HSE06 predicts that a Zr_Hf-Sr_Hf pair in monoclinic HfO2 in P21/c (charge -1, spin 1/2, about C1 symmetry, nucleus: O with 1 O at 2.09 Å and 4 Hf at 2.18 to 2.42 Å, 2.09 Å from the atom with the most spin) has an isotropic ¹⁷O HFCC of -81.4 MHz, a ¹⁷O anisotropic HFCC A_aniso (A∥ = A_iso + 2A_aniso) of -65.8 MHz, an e²qQ/h for ¹⁷O of -6.21 MHz, an asymmetry parameter η of 0.07, a spin density integrated over the atom's Voronoi cell of 0.402 electrons and a l = 0 projected spin population in the atom's PAW sphere of 0.012 electrons. DD-PBE0 on HSE06 geometries predicts that the point defect Sc_Al in α-Al2O3 in R-3c (charge +1, spin 1/2, about C1 symmetry, nucleus: O with 4 Al at 1.89 to 2.07 Å, 2.39 Å from the atom with the most spin) has an isotropic ¹⁷O HFCC of -36.1 MHz, a ¹⁷O anisotropic HFCC A_aniso (A∥ = A_iso + 2A_aniso) of -42.0 MHz, an e²qQ/h for ¹⁷O of -2.58 MHz and a spin density integrated over the atom's Voronoi cell of 0.245 electrons. r²SCAN on HSE06 geometries gives Sc on Zr's site next to Ta on Zr's site in monoclinic ZrO2 in P21/c (charge +1, spin 1/2, about C1 symmetry, nucleus: O with 1 Sc at 2.14 Å and 2 Zr at 2.20 to 2.26 Å, with the most spin) (remark: in a test radical the isotropic part was over 25% off the all-electron value) an isotropic ¹⁷O HFCC of -82.8 MHz and a ¹⁷O anisotropic HFCC A_aniso (A∥ = A_iso + 2A_aniso) of -107 MHz. r²SCAN on HSE06 geometries gives an O_i-W_Hf pair in ordered Hf0.5Zr0.5O2 in Pc (polar orthorhombic phase, Hf and Zr in alternate (001) planes, charge -1, spin 1/2, about C1 symmetry, nucleus: O with 1 W at 1.97 Å, 1 Hf at 2.07 Å and 1 Zr at 2.28 Å, 1.97 Å from the atom with the most spin) (remark: in a test radical the isotropic part was over 25% off the all-electron value) an isotropic ¹⁷O HFCC of -1.91 MHz and a ¹⁷O anisotropic HFCC A_aniso (A∥ = A_iso + 2A_aniso) of -5.29 MHz. r²SCAN on HSE06 geometries predicts that a Cl_O-C_O pair in β-Ga2O3 (charge 0, spin 1/2, on the O site with 3 Ga at a mean 1.91 Å and the O site with 4 Ga at a mean 2.01 Å, about Cs symmetry, nucleus: O with 3 Ga at 1.83 to 1.96 Å, 2.98 Å from the atom with the most spin, mean of 2 alike) (remark: this charge is never the stable one; in a test radical the isotropic part was over 25% off the all-electron value) has an isotropic ¹⁷O HFCC of -25.5 MHz and a ¹⁷O anisotropic HFCC A_aniso (A∥ = A_iso + 2A_aniso) of -6.71 MHz.